Computed values

Formula, Space group, System, Functional, Remark, γ_surf [J/m²], measured
fluorite cadmium fluoride(110) slab, -, 9.4 Å film, LDA, -, 0.8, -
beta-NaFeO2-type zinc germanium nitride(100) slab, -, 13.8 Å film, PBE+D3(BJ), doubtful: it includes the strain energy of another functional's geometry, 1.9, -
NaCl-type cadmium selenide(001) slab, -, 14.3 Å film, PW91, doubtful: it includes the strain energy of another functional's geometry, 0.2, -
HfZrCN, R3m, "(11-20) surface, 8.2 Å film", vdW-DF, doubtful: it includes the strain energy of another functional's geometry, 3.1, -
MgSe2Sr(110) slab, #123, 5.9 Å film, PET-OMAD-S (machine-learned potential), -, 0.3, -
CaSi2Zn2(100) slab, #44, 8.2 Å film, PBE, -, 0.8, -
L12 AuCu3(111) slab, #221, 8.6 Å film, SevenNet-0 (machine-learned potential), -, 1.0, -
In, I4/mmm, "(100) surface, 13.4 Å film", PBEsol, -, 0.5, In (I4/mmm): mean surface energy = 0.63 J/m² (generally measured just below melting point)
strontium hexaboride (SrB6), #221, "(110) surface plane, 8.9 Å film", PBEsol, -, 3.0, -
ordered Sr0.5Ca0.5F2(101) slab, #123, 6.5 Å film, PBE+D3(BJ), doubtful: it includes the strain energy of another functional's geometry, 0.5, -
niobium diphosphide (NbP2), #12, "(100) surface plane, 7.7 Å film", PBEsol, -, 2.4, -
In2B, Pnnm, "(001) surface, 9.5 Å film", LDA (VWN), doubtful: it includes the strain energy of another functional's geometry, 1.0, -